DFT results

Within r2SCAN+rVV10, C3H5Cl3MnN2 (C2/c) is found to have a shear modulus of elasticity of 7.5 GPa, a modulus of elasticity in tension of 19.8 GPa, a transverse contraction ratio of 0.32, a ρ_calc of 2.10 g/cm³, a bulk modulus −V(∂P/∂V) of 17.8 GPa and a universal anisotropy index A^U of 0.91.
Within r2SCAN+U, BaYFe4O7 (P21) is found to have a shear modulus of elasticity of 37.9 GPa, a modulus of elasticity in tension of 103 GPa, a transverse contraction ratio of 0.35, a ρ_calc of 5.16 g/cm³, a bulk modulus −V(∂P/∂V) of 115 GPa and a universal anisotropy index A^U of 0.26.
Within r²SCAN, MgPdAu4 (C2/m) is found to have a shear modulus of elasticity of 32.9 GPa, a modulus of elasticity in tension of 91.5 GPa, a transverse contraction ratio of 0.39, a ρ_calc of 15.1 g/cm³, a bulk modulus −V(∂P/∂V) of 141 GPa and a universal anisotropy index A^U of 0.99.
Ba3Pd2Bi4 (C2/m) was studied in r2SCAN+rVV10, where its shear modulus of elasticity equals 18.6 GPa, its modulus of elasticity in tension equals 48.9 GPa, its transverse contraction ratio equals 0.31, its ρ_calc equals 8.06 g/cm³, its bulk modulus −V(∂P/∂V) equals 40.7 GPa and its universal anisotropy index A^U equals 1.3.